* monoclinic ZrO2 [P21/c], Pt_Zr, spin magnetic moments of 1 and 0 μB in charge states -1 and -2, respectively, metastable in charge state -2: DFT-HSE06 (remark: one charge is never the lowest (negative U); the host also self-traps holes; such values missed their lab check) emission bandwidth at 0 K for hole capture by a center of charge -2 0.53 eV
* diamond cubic Si, Tc_Si, N↑ − N↓ equivalent to 2 μB at q = +1 and 1 μB at q = 0: HISS (remark: such values missed their lab check) emission FWHM at 0 K for electron capture in charge state +1 0.14 eV, emission bandwidth at 0 K for hole capture by a center of charge 0 0.13 eV